Simulation summary

reaction RuO(PhEt)* → RuO* + PhEt* on Ru(10-11), PhEt: ethylbenzene by harmonic transition-state theory on optB88-vdW//rev-vdW-DF2 (remark: the same calculation in rev-vdW-DF2 missed its lab check on barriers) -> 200 °C forward rate constant, log10(k/s⁻¹) 11.1, 300 °C forward rate constant, log10(k/s⁻¹) 11.4, 400 °C forward rate constant, log10(k/s⁻¹) 11.6, log10 of the reverse rate coefficient in s⁻¹ per surface site at 300 °C, for unit coverages of the reacting species 8.8
Mo(CH₃)_ads → Mo_ads + CH₃_ads on molybdenum (321) by harmonic transition-state theory on rev-vdW-DF2 (remark: this method missed its lab check on barriers; no saddle, as the path falls straight to the products) -> 200 °C forward rate constant, log10(k/s⁻¹) 12.1, 300 °C forward rate constant, log10(k/s⁻¹) 12.2, 400 °C forward rate constant, log10(k/s⁻¹) 12.3, log10 of the reverse rate coefficient in s⁻¹ per surface site at 300 °C, for unit coverages of the reacting species 10.4